First-principles data

r²SCAN+U gives NaCuV2Cl6 (R3) a theoretical density of 2.98 g/cm³ and a decomposition energy ΔEd (compound minus competing phases) of 30 meV atom⁻¹. r²SCAN+D4 gives C5H5NBrCl (P21/m) a theoretical density of 1.97 g/cm³ and a decomposition energy ΔEd (compound minus competing phases) of 229 meV atom⁻¹. When UO2Cl2 (Pnma) is measured, the density is 5.43 g/cm³. r²SCAN+U predicts that uranyl chloride (C2/m, no. 12) has a theoretical density of 3.19 g/cm³. r2SCAN predicts that NaSiAsO5 (C2/c, no. 15) has a theoretical density of 4.18 g/cm³, a decomposition energy ΔEd (compound minus competing phases) of 53 meV atom⁻¹ and an E_coh of 4.95 eV atom⁻¹. r²SCAN+rVV10 gives KCdAs (P6_3/mmc, no. 194) a theoretical density of 4.33 g/cm³, a decomposition energy ΔEd (compound minus competing phases) of 33 meV atom⁻¹ and an E_coh of 2.29 eV atom⁻¹. r2SCAN gives Sr2GdNbO6 (P21/c) a theoretical density of 6.04 g/cm³, a decomposition energy ΔEd (compound minus competing phases) of -21 meV atom⁻¹ and an E_coh of 6.45 eV atom⁻¹. r²SCAN+rVV10 predicts that NaMn2AsTe (I4_1md, no. 109) has a theoretical density of 4.56 g/cm³, a decomposition energy ΔEd (compound minus competing phases) of 36 meV atom⁻¹ and an E_coh of 3.36 eV atom⁻¹. In experiments on TlF (Pbcm), the density is 8.36 g/cm³ (293 K). optB86b-vdW predicts that TlF (R-3c) has a theoretical density of 7.74 g/cm³. r2SCAN gives YMnCo4 (F-43m, no. 216) a theoretical density of 7.53 g/cm³, an E_coh of 4.50 eV atom⁻¹ and a N(EF) of 1.107 per eV per atom. PBE gives LaLu2O4Cl (Cmcm, no. 63) a theoretical density of 7.52 g/cm³ and an E_coh of 6.66 eV atom⁻¹. r2SCAN predicts that Mn2AlSi (I4/mmm, no. 139) has a theoretical density of 5.32 g/cm³, a decomposition energy ΔEd (compound minus competing phases) of 33 meV atom⁻¹, an E_coh of 3.99 eV atom⁻¹ and a N(EF) of 0.62 per eV per atom. Experimentally, Tl2S (R-3) has a cohesive energy of 2.52 eV per atom (heats of formation). Experimentally, Tl2S (hexagonal, R-3) has a density of 8 g/cm³. r²SCAN+rVV10 predicts that thallium(I) sulfide (P-3m1, no. 164) has a theoretical density of 8.13 g/cm³, an E_coh of 2.99 eV atom⁻¹ and a N(EF) of 0.064 per eV per atom. r²SCAN+rVV10 predicts that BaPd2S4 (P2_1/m, no. 11) has a theoretical density of 5.17 g/cm³, a decomposition energy ΔEd (compound minus competing phases) of -19 meV atom⁻¹ and an E_coh of 4.36 eV atom⁻¹. r2SCAN gives Sr2Ti3O8 (C2/m, no. 12) a theoretical density of 4.29 g/cm³, a decomposition energy ΔEd (compound minus competing phases) of 46 meV atom⁻¹ and an E_coh of 6.48 eV atom⁻¹. r2SCAN predicts that KPtAs (P-6m2) has a theoretical density of 6.57 g/cm³, an E_coh of 3.65 eV atom⁻¹ and a N(EF) of 0.71 per eV per atom. r²SCAN+rVV10 gives PbInO2Cl (P4mm, no. 99) a theoretical density of 6.41 g/cm³, a decomposition energy ΔEd (compound minus competing phases) of 85 meV atom⁻¹ and an E_coh of 4.14 eV atom⁻¹.